Calculated properties

compound	symmetry	method	orbital moment m_orb of the most strongly magnetic element [μ_B]
Fe₂CoPt	I4/mmm, no. 139	WC	0.077